When a (112̄0)-oriented surface of SrAl₂H₂ (#164) (11.3 Å thick layer) is calculated with DFT (PBEsol), the calculated bandgap is 0.00 eV.